Computed values

At the PBE0-D3(BJ)//ωB97X-D3(BJ) level, the gas-phase reaction e + Co(OAc)2 → Co(OAc)⁻ + OAc (dissociative attachment, rearranged anion) (remark: not checked against measurements) shows a 0 K thermochemical limit for the reaction of 3.54 eV.
According to transition-state theory on HSE06-D3(BJ)//r²SCAN+rVV10, the reaction [C4H9S]* + HfCl4 → Cl* + [C4H9S]HfCl3 at a full inhibitor layer of butanethiol (bound by BuSH + OH* → C4H9S* + H2O; 5.2 per nm²) on amorphous InGaZnO4 film surface with an areal OH density of 6.9/nm² (1.16 nm² cell, gas at 10 Pa) (remark: not checked against measurements; in the adsorbed product the ligand only bridges to the surface; one patch of a glass that a learned potential made; the separated products may be too high; the slab has a lower form; with estimated vibrations) has an Ea,des of the gaseous product at 250 °C (Arrhenius) of 1.38 eV and a lg(k_des/s⁻¹) for gaseous product desorption, T = 250 °C of 8.1.
At the r2SCAN level, a F(i)-H(i) pair in monoclinic hafnium oxide (charge +1, C1 symmetry, local vibrational mode: the 3rd highest of 3, a bend or wag of H across its bond to O) (remark: may lie within the host's longitudinal optical band) shows a proportion of the vibrational mode's kinetic energy localised on the hydrogen of the defect of 0.83 and a fraction of the mode's kinetic energy on one O atom 0.97 Å from the defect H atom of 0.05.
At the RPBE//rev-vdW-DF2 level, BC* dissociation into B* and C* on Mo(321) (remark: not checked against measurements) shows a reaction energy for separately adsorbed reactants and products of 0.54 eV.
At the ωB97M-V//r²SCAN+rVV10 level, the reaction O-[C4H12NSi]* + Ta(NMe2)5 → O-Ta(NMe2)4* + [C4H12NSi]NMe2 (Ta(NMe2)5 = pentakis(dimethylamido)tantalum) at a full inhibitor layer of bis(dimethylamino)dimethylsilane (bound by SiMe2(NMe2)2 + H* → SiC4H12N* + C2H7N; 2.1 per nm²) on amorphous SiO2 film surface with an areal OH density of 4.1/nm² (1.45 nm² cell) (remark: not checked against measurements; one patch of a glass that a learned potential made; the slab has a lower form) shows an E(adsorbed products) − E(separated reactants) of 0.62 eV and a reaction energy to the fully separated products, referenced to the separated reactants of 0.07 eV.
At the optB88-vdW//r²SCAN+rVV10 level, the reaction [C2H3O2]* + Ru(tmm)(CO)3 → [C2H3O2]Ru(tmm)(CO)2* + CO (Ru(tmm)(CO)3 = tricarbonyl(trimethylenemethane)ruthenium) at a full inhibitor layer of acetic acid (bound by AcOH + OH* → C2H3O2* + H2O; 5.6 per nm²), less one molecule per cell, on Cu2O(100) slab with 5.6 bridge-bonded OH per nm² (native Cu oxide model) (1.43 nm² cell) (remark: not checked against measurements; an unconfirmed saddle) shows an ETS relative to the separated reactants of 1.24 eV and an activation energy Ea referenced to the adsorbed state of 2.10 eV.
At the ωB97M-V/SMD//B3LYP-D4 level, the aqueous-phase H3PO4 attack that cleaves the Hf–O bond of the Hf-silicate model cluster Hf(OH)3-OSi(OH)3 (3 further explicit waters, etchant at 1 mol/L, a path on which the metal first binds the new group) (remark: this method missed its lab check; the metal has fewer neighbors than in many solids, so may react far more easily than its film; the metal may hold too few waters; ωB97M-V's barriers on metals are below measured ones; forms with a further bridge, which can be much lower, were left out) shows a ΔE‡_elec(gas) contribution to ΔG‡ (25 °C) of 10.1 kJ mol⁻¹, a continuum solvation contribution to the Gibbs energy of activation at 25 °C of 46.8 kJ mol⁻¹, a zero-point energy contribution to the Gibbs free energy of activation at 25 °C of -2.5 kJ mol⁻¹, a thermal enthalpy correction to ΔG‡ (excluding ZPE) at 25 °C of -4.2 kJ mol⁻¹ and an entropic contribution (−TΔS‡) to the Gibbs free energy of activation at 25 °C of 8.8 kJ mol⁻¹.
At the r2SCAN level, B on C's site next to N on C's site in 3C-SiC (F-43m) (in its lowest form at each charge) (remark: not checked against measurements) shows a minimum principal component of the elastic dipole tensor, charge state +1, Fermi level at the valence band maximum (positive for expansion) of -2.6 eV, an intermediate principal double-force moment of the defect (elastic dipole, positive = expansive), charge +1, Fermi level at the top of the valence band of 5.7 eV and a largest principal elastic dipole component, q = +1, Fermi level referenced to and set at the VBM (positive sign for lattice dilation) of 5.9 eV.
At the PBEsol level, the Σ85 (13 1 0)[001] symmetric tilt grain boundary in bcc W (remark: not checked against measurements) shows an ideal work of separation of 7.05 J m⁻².
According to r²SCAN-D4//PBE0-D3(BJ), the gas-phase reaction Ge(dmamp)2 + NH3 → Ge(NH2)(dmamp) + Hdmamp (dmamp: 1-dimethylamino-2-methyl-2-propoxo) (remark: not checked against measurements; the barrier from the reactants' complex may be much higher) has a ΔH^‡ at 298 K for one step, referenced to isolated reactants of 78.2 kJ mol⁻¹.
At the ωB97M-V//ωB97X-D3(BJ) level, dissociative electron capture by Bi(NH2) in the gas phase to form Bi⁻ and NH2 (remark: not checked against measurements) shows a 0 K thermochemical limit for the reaction of 0.93 eV.
According to HSE06 on r²SCAN geometries, an O atom (bonded to 1 In and 3 Zn; to 2 In and 2 Zn without the defect; 3.06 Å from the defect) at an O vacancy (charge +2; the missing O was bonded to 1 In and 3 Zn; nearest metals Zn at 2.3 Å, Zn at 2.3 Å, Zn at 2.5 Å, In at 2.5 Å and Zn at 3.0 Å) in amorphous indium zinc oxide with an atomic In:Zn ratio of 1:1 (remark: such values missed their lab check; a learned potential made the glass) has a NQCC C_Q for ¹⁷O of 2.15 MHz.
At the CCSD(T)//ωB97X-D3(BJ) level, the gas-phase dissociative ionization e⁻ + PH2(OtBu) → PH2 + OtBu⁺ (rearranged) + 2 e⁻ (remark: not checked against measurements) shows a 0 K thermochemical limit for the reaction of 9.31 eV.
According to harmonic transition-state theory on RPBE//rev-vdW-DF2, the reaction SiI3OC(CH3)(CHC(CH3)(O))* → acac* + SiI3* on Si-terminated NiSi2(111) (acac: acetylacetonate) (remark: a lower, chelated state may have been missed; only an estimate, as no saddle converged) has a log10 of the forward rate constant in s⁻¹ at 200 °C of 3.6, a log10 of the forward rate constant in s⁻¹ at 300 °C of 5.4 and a log10 of the forward rate constant in s⁻¹ at 400 °C of 6.7.
At the rev-vdW-DF2//r²SCAN+rVV10 level, the reaction O-H* + Ti(OiPr)4 → O-Ti(OiPr)3* + iPrOH (first ligand exchange) on hydroxylated (0001) surface of α-Al2O3 with a bridging OH density of 15.3 nm⁻² (1.37 nm² cell) (remark: r2SCAN+rVV10 missed its lab check on barriers) shows an Ea (relative to the adsorbed state) of 0.93 eV, an ETS relative to separated reactants of -0.48 eV, an Eb,rev referenced to the adsorbed products of 1.06 eV and an effective energy barrier including the desorption step (largest climb from any state to any later state) of 0.93 eV.
At the ωB97X-D3(BJ) level, the gas-phase protolysis Ru(C2H5)Cp(CO)2 + HCl → RuCpCl(CO)2 + C2H6 shows a r_Ru–Cl (new bond in product 1) of 2.37 Å, a MBO of the newly formed Ru–Cl bond in product 1 of 0.89, a q_Hirshfeld(Ru) in product 1 of 0.33 e, a distance between the newly bonded H and C atoms in the second product of 1.10 Å and a Mayer bond index for the H-C bond formed in the second product of 0.98.
According to HSE06 on r²SCAN+rVV10 geometries, wz-ZnO with V_O at the 180° DW on (10-10) (the zigzag inversion boundary IDB*, charge +2, one defect per 201 Å² of wall, wall moving held flat) (remark: not checked against measurements) has a ΔE‡ for motion of the undefected domain wall, same area of wall of 2.872 eV.
At the rev-vdW-DF2 level, the reaction CH3NCH* → CH3N* + CH* on Si-terminated TiSi(210) (axes b < c < a) (remark: not checked against measurements) shows a reaction energy for separately adsorbed reactants and products of -0.82 eV.
At the r2SCAN level, an O atom (bonded to 2 In and 1 Ga; 3.54 Å from the defect) at interstitial H (charge -1; as a hydroxyl; nearest metals Ga at 2.5 Å, Ga at 2.7 Å, In at 2.8 Å, In at 3.0 Å and Ga at 3.2 Å) in non-crystalline In–Ga–Zn oxide with [In]:[Ga]:[Zn] = 2:3:1 (remark: such values missed their lab check; a learned potential made the glass; it may ionize in a larger cell; metals trap two of the electrons, and in HSE06 such forms are almost never as stable as charge +1) shows a NQCC C_Q for ¹⁷O of 5.42 MHz and a ηQ of 0.24.
At the HSE06 level, the Σ37 (743)[-111] symmetric tilt grain boundary in diamond-cubic Si (remark: not checked against measurements; may depend on the cell's size) shows an ideal work of separation of 2.47 J m⁻².
According to scalar-relativistic ωB97M-V, a two-atom system of uncharged Ca and Te in free space (lowest electronic state found, relative to the separate atoms) (remark: not checked against measurements) has an interatomic potential at 0.6 Å of 1037.0 eV, an interatomic potential at 0.7 Å of 616.6 eV, an interatomic potential at 0.8 Å of 391.7 eV, an interatomic potential at 0.9 Å of 260.7 eV, an interatomic potential at 1 Å of 178.5 eV and an interatomic potential at 1.1 Å of 123.3 eV.
At the PBEsol ΔSCF on HSE06 geometries level, an N atom (bonded to 3 Si at 1.71 to 1.78 Å; 3.4 Å from the defect's centre; 3.7 Å into the amorphous Si3N4 from the interface) at an N vacancy (charge -3; 5.8 Å into the amorphous Si3N4 from the interface) in a stack of SiO2 on the Si3N4 substrate (remark: atoms' shifts narrowly missed their lab check; one small model of the interface; atoms move off their sites; not converged with the cell's size) shows an EB − ⟨EB⟩ for N 1s (average taken inside the amorphous Si3N4 without the defect) of -1.58 eV and a ΔE_init(N 1s) relative to the mean binding energy inside defect-free a-Si3N4 of -1.53 eV.
At the ωB97M-V/SMD//B3LYP-D4 with no outer waters level, aqueous [Hf(HPO4)(H2PO4)(OH)(H2O)3] (pentagonal bipyramidal, singlet, ligand bound by 3 phosphoryl O, protonated at phosphoryl O ×3; ligand, in any protonation state: phosphate) shows a lowest Wiberg bond order from Hf to the ligand's phosphoryl O of 0.50, a highest Wiberg bond order from Hf to the ligand's phosphoryl O of 0.55, a Hf-OH bond order (Wiberg) of 0.98, a lowest Hf–OH2 Wiberg bond index of 0.32 and a largest Hf–water Wiberg bond order of 0.37.
According to HSE06 on r²SCAN+rVV10 geometries, h-BN-like GaN with 16.7% Lu substitution on the cation sublattice, layers constrained to be planar (clamped to the wurtzite phase's (0001) plane at -3% biaxial strain, one quasi-random Ga40Lu8N48 cell) (remark: this method missed its lab check) has a calculated energy band gap (counting any defect levels) of 2.44 eV.
According to r2SCAN, nickel monoaluminide (NiAl) (#221) (in tension along [110], other stresses relaxed) has a minimum eigenvalue of the acoustic tensor at 7.5% tensile strain of 10.8 GPa.
According to r²SCAN+rVV10, IF5(ads) on clean Cu(111) (coverage 1.14 per nm², intact) (remark: partly dissociated, with a bond stretched by over 18%) has an E_def,surf of 0.21 eV, a distortion energy of the adsorbate, E_dist,ads of 5.15 eV, an interaction energy of the deformed adsorbate and surface of -8.15 eV, a non-local van der Waals contribution to the adsorption energy of -0.53 eV, a ZPE change on adsorption of -0.06 eV and a largest harmonic wavenumber of the adsorbed species of 453 1/cm.
According to r²SCAN on r²SCAN+rVV10 geometries, a Br atom (bonded to Ge of the surface) of reacted Br2 (split into Br (on Ge) and Br (on Si)) on H:Si0.5Ge0.5(100)-(2×1) with both atoms of every dimer singly H-terminated (coverage 0.82 per nm²) (remark: one random arrangement of the alloy; other products may be lower) has a Bader charge on Br in the ground state of -0.48 e, a final-state partial charge on Br from Bader analysis, including the charge of the core hole of 0.14 e and a core-hole-induced increase in the adsorbate's Bader electron count (overestimates CT) of 0.35.
At the rev-vdW-DF2 level, PF2 adsorbed on the Ru(0001) surface (remark: this method missed its lab check) shows a formation energy w.r.t. HF(g) + PH3(g) + H2(g) of -2.87 eV.
According to r²SCAN+rVV10, the band of the O-H stretch of weakly hydrogen-bonded OH bonded to three La (one mode per cell) on hydroxylated hexagonal La2O3(0001) surface with 10.0 OH/nm² (1.2 nm² cell) (remark: such values missed their lab check in r2SCAN+rVV10; one of several forms of this termination; rough for a hydrogen-bonded group) has an anharmonic frequency (Morse estimate) of 3527 1/cm.
At the HSE06 level, Pca2₁ Hf0.5Zr0.5O2 with 6.25% B on cation sites, compensated by vacancies on 1.56% of O sites (stress-free, one quasi-random Hf15Zr15B2O63 cell) (remark: not checked against measurements; uncertain, as one strain is very soft) shows a B_VRH of 187 GPa and a modulus of rigidity (Hill average) of 74 GPa.
At the r²SCAN+rVV10 level, 4-atom Mo cluster on the Ag(111) surface (lowest heaped or upright form) shows a shortest Mo-Mo distance in the cluster of 2.09 Å, a shortest bond length to surface Ag of 2.79 Å, a total Bader charge of the cluster of 0.85 e, a Σm_Hirshfeld over the cluster atoms (spin only) of 0.0 μB and an energy to detach the cluster from the support with its shape held frozen (positive if bound) of 5.55 eV.
According to scalar-relativistic r²SCAN, an isolated pair of neutral Cs and Tl atoms (lowest electronic state found, the interaction energy over the bare nuclei's repulsion) (remark: not checked against measurements; lacks spin-orbit coupling, which matters here) has a φ(r = 2 Å) of 0.000291, a φ(r = 2.2 Å) of 0.000157, a φ(r = 2.4 Å) of 7.58e-05, a φ(r = 2.6 Å) of 2.74e-05, a φ(r = 2.8 Å) of -7.17e-07 and a φ(r = 3 Å) of -1.57e-05.